When an O atom (bonded to 1 H at 0.96 Å and 1 Si at 1.60 Å with an angle of 119°; 4.8 Å from the defect's centre; 3.5 Å into the amorphous SiO2 from the interface at the Si face (0001) of 4H-SiC) at an O vacancy (charge 0; 3.8 Å into the amorphous SiO2 from the interface at the C face (000-1) of 4H-SiC) in a stack of SiO2 on the polar faces of 4H-SiC is calculated with r2SCAN ΔSCF on HSE06 geometries (remark: atoms' shifts narrowly missed their lab check; one small model of the interface), the ΔBE (O 1s, same atom, with defect minus without) is 0.13 eV.

We ran LAK ΔSCF on r2SCAN geometries on an O atom (bonded to 1 W at 2.00 Å and 3 Zr at 2.12 to 2.44 Å; 1.9 Å into the orthorhombic Hf0.5Zr0.5O2 from the electrode's outer plane that the polarization points away from) in a stack of W(001)/o-Hf0.5Zr0.5O2/W(001) capacitor (remark: atoms' shifts narrowly missed their lab check; one small model of the interface; the shift's zero is unsure by a few tenths of an eV) and found that its O 1s binding energy minus its mean in orthorhombic Hf0.5Zr0.5O2 at a distance of 3 to 5.5 Å from the metal is -0.43 eV.

We ran RPBE ΔSCF on r2SCAN+rVV10 geometries on an O atom (bonded to 3 Ru of the surface; one of 2 alike) of reacted RuO4 (split into O2Ru (on Ru) and 2 × O (on Ru)) on Ru(0001) with one hcp-bound O atom per four top-layer Ru atoms (2×2 periodicity) (adsorbed at a surface density of 0.99 × 10¹⁴ per cm²) (remark: not checked against measurements; other products may be lower) and found that its O 1s core-level shift (CLS) from O bound to Ru in gas-phase RuO4 after conversion to the vacuum scale by adding the adsorbate-free surface's work function is -4.04 eV.

We ran HSE06 ΔSCF on an O atom (bonded to 1 Si at 1.65 Å and 2 Hf at 2.11 to 2.27 Å; 2.4 Å from the defect's centre; 0.1 Å into the amorphous SiO2 from the interface) at an O vacancy (charge 0; 0.5 Å into the monoclinic HfO2 from the interface) in a stack of monoclinic HfO2(001) on amorphous SiO2 (remark: atoms' shifts narrowly missed their lab check; one small model of the interface; includes this model's interface dipole) and found that its O 1s binding energy shift with respect to the average peak position within the monoclinic HfO2 without the defect is 0.93 eV.

When an O atom (bonded to 4 Zr at 2.10 to 2.25 Å; 5.0 Å into the amorphous ZrO2 from the SiO2/ZrO2 interface nearest the channel's upper face) in a stack of ZrO2/SiO2/(001) Si heterostructure is calculated with HSE06 ΔSCF (remark: atoms' shifts narrowly missed their lab check; one small model of the interface; includes this model's interface dipole), the ΔEB(O 1s) relative to the average inside the amorphous SiO2 on the upper channel face is -1.24 eV.

We ran LAK ΔSCF on r2SCAN geometries on an O atom (neighbours Zn at 1.93 Å (which has 3 O), In at 2.07 Å (4 O), In at 2.10 Å (6 O); 2.83 Å from the defect) at an O vacancy holding one H (charge -1; as H on metal; the missing O was bonded to 3 In and 1 Zn; nearest metals In at 1.9 Å, Zn at 2.3 Å, In at 2.3 Å, In at 2.5 Å and In at 3.7 Å) in amorphous In-Ga-Zn oxide (In:Ga:Zn = 5:1:3) (remark: not checked against measurements; a learned potential made the glass; it may ionize in a larger cell; metals trap two of the electrons, and in HSE06 such forms are almost never as stable as charge +1; without the cell's charged background, about 0.2 eV higher per unit of positive charge) and found that its EB(O 1s) − ⟨EB(O 1s, defect-free film)⟩ is -0.78 eV.

When the (V_O + V_O) complex in alpha-quartz silicon dioxide [P3_221, #154] (charge 0, atom: O with 2 Si at 1.61 Å, 5.3 Å from the defect) is calculated with HSE06 ΔSCF on r2SCAN geometries (remark: such values missed their lab check), the EB(O 1s) − EB(O 1s, perfect crystal) is -0.07 eV.

We ran r2SCAN ΔSCF on an O atom (neighbours Ga at 1.84 Å (which has 4 O), Ga at 1.90 Å (5 O), Ga at 1.91 Å (3 O); 2.96 Å from the defect) at an O vacancy (charge 0; the missing O was bonded to 1 In and 2 Ga; nearest metals Ga at 1.3 Å, Ga at 1.7 Å, In at 2.5 Å, Ga at 3.1 Å and Ga at 3.4 Å) in non-crystalline In–Ga–Zn oxide with [In]:[Ga]:[Zn] = 1:4:1 (remark: not checked against measurements; a learned potential made the glass) and found that its EB(O 1s) − ⟨EB(O 1s, defect-free film)⟩ is 0.28 eV.

When an O atom (in ClMoO2; bonded to Mo) of the adsorbed product of the step O-H* + MoO2Cl2 → O-MoO2Cl* + HCl on hydroxylated hexagonal La2O3(0001) (10.0 OH/nm²) (adsorbed at a surface density of 0.83 × 10¹⁴ per cm²) is calculated with r2SCAN ΔSCF on r2SCAN+rVV10 geometries (remark: not checked against measurements; one of several forms of this termination; the surface is metastable, as it has a lower form; the product may have lower forms; a little less sure, as it converged slowly), the O 1s XPS chemical shift referenced to the O atom bonded to Mo in the free MoO2Cl2 molecule is -3.88 eV and the final-state contribution to the O 1s core-level shift relative to O bonded to Mo in gas-phase MoO2Cl2 is -1.42 eV.

When an O atom (of a hydroxyl; neighbours Ga at 1.93 Å (which has 5 O), In at 2.19 Å (6 O); H at 1.001 Å; 1.0 Å from the defect) at interstitial H (charge -1; as a hydroxyl; nearest metals Ga at 2.3 Å, In at 2.5 Å, In at 2.7 Å, In at 2.9 Å and Zn at 3.2 Å) in non-crystalline In–Ga–Zn oxide with [In]:[Ga]:[Zn] = 2:2:1 is calculated with LAK ΔSCF on r2SCAN geometries (remark: a learned potential made the glass; metals trap two of the electrons, and in HSE06 such forms are almost never as stable as charge +1; without the cell's charged background, about 0.2 eV higher per unit of positive charge), the EB(O 1s) − ⟨EB(O 1s, defect-free film)⟩ is 0.62 eV.

When the (Cl_O + C_Al) complex in alpha-aluminium oxide [R-3c, #167] (charge +2, atom: O with 1 C at 1.30 Å and 2 Al at 1.97 to 2.06 Å, 1.3 Å from the defect) is calculated with PBEsol ΔSCF on r2SCAN geometries (remark: such values missed their lab check), the EB(O 1s) − EB(O 1s, perfect crystal) is 2.98 eV.

We ran r2SCAN ΔSCF on an O atom (of a hydroxyl; neighbours Zn at 1.96 Å (which has 4 O), Zn at 2.01 Å (4 O); H at 0.967 Å; 0.97 Å from the defect) at interstitial H (charge -1; as a hydroxyl; nearest metals Zn at 2.4 Å, Zn at 2.4 Å, Ga at 2.7 Å, In at 3.0 Å and Zn at 3.4 Å) in low-density a-InGaZnO4 (ρ = 5.24 g/cm³) (remark: a learned potential made the glass; metals trap two of the electrons, and in HSE06 such forms are almost never as stable as charge +1; includes a lasting rearrangement of the glass; without the cell's charged background, about 0.2 eV higher per unit of positive charge) and found that its EB(O 1s) − ⟨EB(O 1s, defect-free film)⟩ is 0.67 eV.

We ran r2SCAN ΔSCF on the O atom (of those within 4 Å) whose 1s level changes most at an O vacancy holding one H (charge -1; with two electrons trapped on metals) in amorphous Ga-Zn oxide (Ga:Zn = 1:5) (remark: not checked against measurements; a learned potential made the glass; without the cell's charged background, about 0.2 eV higher per unit of positive charge; some sites may ionize in a larger cell; most sites are probably less stable than at charge +1) and found that its O 1s BE shift vs. the defect-free film's O mean (average of 6 sites) is -0.48 eV, its O 1s BE shift vs. the defect-free film's O mean (lowest of 6 sites) is -1.14 eV and its maximum ΔEB(O 1s) over 6 sites, referenced to the mean for O in the defect-free film is 0.03 eV.

When an O atom (bonded to 3 Hf at 2.03 to 2.23 Å; 2.6 Å from the defect's centre; 4.5 Å into the amorphous HfO2 from the electrode's outer plane) at an O vacancy (4.2 Å into the amorphous HfO2 from the electrode's outer plane) in a stack of amorphous HfO2 between TiN(001) electrodes with 5.2 more O per nm² is calculated with r2SCAN ΔSCF (remark: atoms' shifts narrowly missed their lab check; one small model of the interface; the stack has a lower, rebuilt form; includes a wider rearrangement of the stack; atoms move off their sites; the defect has rebonded away from its first site), the ΔBE (O 1s, same atom, with defect minus without) is 1.00 eV.

When an O atom (of a hydroxyl; neighbours Zn at 1.92 Å (which has 4 O), In at 2.28 Å (6 O), In at 2.33 Å (5 O); H at 0.991 Å; 0.99 Å from the defect) at interstitial H (charge -1; as a hydroxyl; nearest metals Zn at 2.4 Å, Zn at 2.5 Å, In at 2.6 Å, In at 2.8 Å and In at 3.0 Å) in non-crystalline In–Ga–Zn oxide with [In]:[Ga]:[Zn] = 2:1:1 is calculated with LAK ΔSCF on r2SCAN geometries (remark: a learned potential made the glass; metals trap two of the electrons, and in HSE06 such forms are almost never as stable as charge +1; without the cell's charged background, about 0.2 eV higher per unit of positive charge), the EB(O 1s) − ⟨EB(O 1s, defect-free film)⟩ is 1.21 eV.

When the (Sn_Zn + N_O) complex in ZnO (zinc(II) oxide) (charge +1, atom: O with 1 Sn at 2.00 Å and 3 Zn at 2.03 to 2.08 Å, 2.0 Å from the defect) is calculated with r2SCAN ΔSCF (remark: such values missed their lab check), the EB(O 1s) − EB(O 1s, perfect crystal) is 1.17 eV, the O 1s BE shift due to initial-state effects, relative to the perfect lattice is 1.30 eV and the ΔEB(O 1s) due to final-state effects (vs. the pristine host) is -0.13 eV.

When an O atom (bonded to 1 Al at 1.81 Å and 2 Mo at 1.97 to 2.06 Å; 2.5 Å from the defect's centre; 1.3 Å outside the electrode's outer plane) at a Mo vacancy (0.3 Å outside the electrode's outer plane) in a stack of amorphous Al2O3 between Mo(110) electrodes with 6.2 more O per nm² is calculated with PBEsol ΔSCF on r2SCAN geometries (remark: atoms' shifts narrowly missed their lab check; one small model of the interface; the stack has a lower, rebuilt form; the shift's zero is unsure by a few tenths of an eV), the O 1s core-level shift (CLS) referenced to the average binding energy 3 to 5.5 Å from the metal in amorphous Al2O3 with the defect absent is -1.59 eV, the frozen-orbital (initial-state) contribution to the O 1s BE shift relative to the mean line of defect-free amorphous Al2O3 at 3–5.5 Å from the metal is -0.06 eV and the O 1s core-level shift due to final-state effects, taking as reference the mean line 3 to 5.5 Å from the metal in the defect-free amorphous Al2O3 layer is -1.53 eV.

We ran r2SCAN ΔSCF on HSE06 geometries on an O atom (bonded to 2 Si at 1.59 to 1.67 Å with an angle of 139°; 3.5 Å from the defect's centre; 0.8 Å into the amorphous SiO2 from the Si/SiO2 interface at the channel's lower face) at a Si dangling bond (backed by three Si) (charge -1; 0.4 Å into the Si from the Si/SiO2 interface at the channel's lower face) in a stack of HfO2/SiO2 on Si(001) (remark: atoms' shifts narrowly missed their lab check; one small model of the interface) and found that its ΔBE (O 1s, same atom, with defect minus without) is -0.47 eV.

When an O atom (bonded to 1 Al at 1.82 Å and 2 Hf at 2.07 to 2.17 Å; 1.6 Å from the defect's centre; 1.3 Å into the amorphous HfO2 from the interface) at an O vacancy (charge +1; spin moment 1 μB; 1.7 Å into the amorphous HfO2 from the interface) in a stack of amorphous Al2O3 with an amorphous HfO2 overlayer is calculated with r2SCAN ΔSCF on HSE06 geometries (remark: atoms' shifts narrowly missed their lab check; one small model of the interface; the mean of any spin-split line; includes a wider rearrangement of the stack; the carrier is trapped on other atoms nearby), the O 1s CLS vs. mean BE inside defect-free a-HfO2 is 0.35 eV.

When an O atom (neighbours Ga at 1.85 Å (which has 4 O), Zn at 1.90 Å (4 O), Zn at 1.97 Å (4 O)) in non-crystalline In–Ga–Zn oxide with [In]:[Ga]:[Zn] = 1:1:4 (quenched, defect-free, sample ID 2) is calculated with LAK ΔSCF on r2SCAN geometries (remark: not checked against measurements; a learned potential made the glass), the EB(O 1s) − ⟨EB(O 1s, defect-free film)⟩ is 0.34 eV.

We ran LAK ΔSCF on r2SCAN geometries on an O atom (neighbours Ga at 1.85 Å (which has 4 O), Zn at 2.05 Å (5 O), In at 2.19 Å (4 O), In at 2.39 Å (6 O); 2.62 Å from the defect) at interstitial H (charge -1; as H on metal; nearest metals In at 1.8 Å, Zn at 2.0 Å, In at 2.8 Å, Ga at 2.9 Å and Zn at 3.2 Å) in non-crystalline In–Ga–Zn oxide with [In]:[Ga]:[Zn] = 1:3:2 (remark: not checked against measurements; a learned potential made the glass; usually not the lowest form at this charge; without the cell's charged background, about 0.2 eV higher per unit of positive charge) and found that its EB(O 1s) − ⟨EB(O 1s, defect-free film)⟩ is -0.45 eV.

When an O atom (neighbours Zn at 1.96 Å (which has 5 O), In at 2.05 Å (5 O), In at 2.07 Å (5 O)) in non-crystalline In–Ga–Zn oxide with [In]:[Ga]:[Zn] = 3:1:2 (quenched, defect-free, sample ID 4) is calculated with r2SCAN ΔSCF (remark: not checked against measurements; a learned potential made the glass), the EB(O 1s) − ⟨EB(O 1s, defect-free film)⟩ is -0.79 eV.

We ran LAK ΔSCF on r2SCAN geometries on an O atom (neighbours Ga at 1.83 Å (which has 4 O), Ga at 1.94 Å (5 O), Ga at 2.00 Å (5 O)) in a-GaZnO (Ga:Zn = 1:1) (quenched, defect-free, sample ID 1) (remark: not checked against measurements; a learned potential made the glass) and found that its EB(O 1s) − ⟨EB(O 1s, defect-free film)⟩ is -0.02 eV.

When an O atom (bonded to 1 H at 1.00 Å, 1 Si at 1.68 Å and 1 Ga at 2.15 Å; bonded to the added H; 0.6 Å into the amorphous InGaZnO4 from the interface) at interstitial H (charge +1; at the interface) in a stack of amorphous InGaZnO4 with an amorphous SiO2 overlayer is calculated with r2SCAN ΔSCF on HSE06 geometries (remark: atoms' shifts narrowly missed their lab check; one small model of the interface; includes a wider rearrangement of the stack), the ΔBE (O 1s, same atom, with defect minus without) is 1.38 eV.

When an O atom (neighbours In at 2.10 Å (which has 5 O), In at 2.25 Å (6 O), In at 2.25 Å (6 O), In at 2.30 Å (6 O)) in amorphous form of In2O3 (quenched, defect-free, sample ID 1) is calculated with LAK ΔSCF on r2SCAN geometries (remark: not checked against measurements; a learned potential made the glass), the EB(O 1s) − ⟨EB(O 1s, defect-free film)⟩ is -0.01 eV.

When the (Sn_Ga + O_N) complex in GaN (gallium(III) nitride) (charge 0, atom: O with 3 Ga at 1.89 to 1.91 Å, part of the defect) is calculated with r2SCAN ΔSCF (remark: such values missed their lab check), the O 1s binding energy minus that of oxygen substituting for nitrogen in charge state +1 is -2.03 eV, the initial-state O 1s binding-energy shift with respect to the O_N defect with charge +1 is -2.10 eV and the O 1s XPS shift due to final-state effects (referenced to oxygen substituting for nitrogen in the +1 charge state) is 0.07 eV.

When the (O_N + F_O) complex in sinoite (disilicon dinitride oxide) (charge 0, atom: O with 2 Si at 1.65 to 1.66 Å, part of the defect) is calculated with PBEsol ΔSCF on r2SCAN geometries (remark: such values missed their lab check), the EB(O 1s) − EB(O 1s, perfect crystal) is 0.51 eV.

We ran PBEsol ΔSCF on r2SCAN+rVV10 geometries on an O atom (bonded to H and C, and to Si of the surface) of intact adsorbed CF3COOH on (111)-oriented CoSi2 with a bare surface ending in the atomic planes Si, Co, Si (adsorbed at a surface density of 0.91 × 10¹⁴ per cm²) (remark: not checked against measurements; at best metastable, as a reacted form is lower) and found that its ΔBE(O 1s) vs. O bonded to H and C in CF3COOH(g), bare-surface work function added is -2.46 eV.

When an O atom (in C4MoO4; bonded to C; O-C 1.14 Å; one of 2 alike) of reacted Mo(CO)6 (split into C4MoO4 (on Ir) and 2 × CO (on Ir)) on adsorbate-free Ir (111) facet (adsorbed at a surface density of 0.98 × 10¹⁴ per cm²) is calculated with r2SCAN ΔSCF on r2SCAN+rVV10 geometries (remark: not checked against measurements; other products may be lower), the O 1s binding energy plus the adsorbate-free surface's work function, minus the 1s binding energy of O bonded to C in gaseous hexacarbonylmolybdenum is -2.25 eV, the initial-state part of the O 1s shift (relative to O bonded to C in gaseous hexacarbonylmolybdenum, after adding the adsorbate-free surface's work function) is 0.04 eV and the final-state (screening) part of the O 1s shift (relative to O bonded to C in gaseous hexacarbonylmolybdenum, after adding the adsorbate-free surface's work function) is -2.29 eV.

We ran r2SCAN ΔSCF on r2SCAN+rVV10 geometries on an O atom (in OH; bonded to H, and to Al and 2 Ru of the surface; one of 2 alike) of reacted H2O2 (split into 2 × OH (on Al and Ru)) on pristine RuAl(110) (adsorbed at a surface density of 1.00 × 10¹⁴ per cm²) (remark: not checked against measurements; other products may be lower) and found that its O 1s core-level shift relative to O bonded to H and O in gas-phase H2O2 (adsorbate-free surface's work function added) is -3.84 eV, its initial-state part of the O 1s shift (relative to O bonded to H and O in gaseous H2O2, after adding the adsorbate-free surface's work function) is 0.25 eV and its final-state (screening) part of the O 1s shift (relative to O bonded to H and O in gaseous H2O2, after adding the adsorbate-free surface's work function) is -4.09 eV.

When an O atom (bonded to 3 Al at 1.75 to 2.14 Å; 3.6 Å from the defect's centre; 1.2 Å into the amorphous Al2O3 from the interface) at interstitial H (charge -1; 0.5 Å into the amorphous Al2O3 from the interface) in a stack of amorphous SiO2 with an amorphous Al2O3 overlayer is calculated with HSE06 ΔSCF (remark: atoms' shifts narrowly missed their lab check; one small model of the interface; includes a wider rearrangement of the stack), the ΔBE (O 1s, same atom, with defect minus without) is 0.42 eV.

When an O atom (bonded to 2 Al at 1.80 to 1.93 Å and 1 In at 2.20 Å; 0.2 Å into the amorphous Al2O3 from the interface) in a stack of amorphous Al2O3 on bixbyite In2O3(001) is calculated with HSE06 ΔSCF (remark: atoms' shifts narrowly missed their lab check; one small model of the interface; includes this model's interface dipole), the core-level O 1s binding-energy shift (relative to the mean line inside the bixbyite In2O3) is 0.15 eV.